First-principles data

Task: estimate the PBE result for HgTe (F-43m) (+1.6% uniaxial strain along [110]).
Answer: lowest optical phonon at the zone centre (negative if imaginary) 94.62 cm⁻¹

Q: What does LAK give for ScSi2NbO8 (I-4m2) (-1.2% biaxial strain in the (110) plane)?
A: The mean electron mass is 2.09 electron masses.

Q: What does PBE give for orthorhombic Zr₂VRu₃Si₃ (Amm2)?
A: The energy of formation is -0.78 eV per atom.

Q: What does r²SCAN+rVV10 give for HfWO5 (I4mm) (at 8 GPa)?
A: The theoretical smallest direct gap is 2.044 eV.

Q: What does PBE give for rhombohedral BiFeO₃ (R3c) (+0.5% [11-20] uniaxial strain) (remark: not the ground state)?
A: The mean transverse strain is -0.176 %.

Task: estimate the PBE result for lonsdaleite (C) (P63/mmc) (+2% biaxial strain in the (0001) plane) (remark: without LO-TO splitting).
Answer: top optical phonon 1254 cm⁻¹
When unstrained C (diamond, Fd-3m) is measured, the highest zone-centre phonon is 1332 cm⁻¹ (single crystal, Raman).

Task: estimate the PBE+D3(BJ) result for epsilon-InSe (P-6m2).
Answer: lowest optical phonon at the zone centre (negative if imaginary) 20.05 cm⁻¹

Q: What does r²SCAN+rVV10 give for trigonal Ge₂Ga₂Te₅ (P-3m1) (biaxially strained by +1% in the (0001) plane)?
A: The volume is 27.3 Å³ per atom.